Simulation summary

We ran PBEsol on HSE06 geometries on a pair made of an O vacancy and a Sc-for-Zr substitution (V_O–Sc_Zr) in monoclinic zirconium oxide (P2_1/c) (charge 0, spin 1/2, on the O site with 3 Zr at a mean 2.09 Å, about C1 symmetry, nucleus: Zr with 6 O at 2.04 to 2.26 Å, 3.45 Å from the atom with the most spin) (remark: hardly checked against measurements for such a metal; the orbital term is left out, and may be large; the isotropic part lacks core polarization) and found that its ⁹¹Zr anisotropic hyperfine coupling constant b (A∥ = a + 2b) is -11.4 MHz.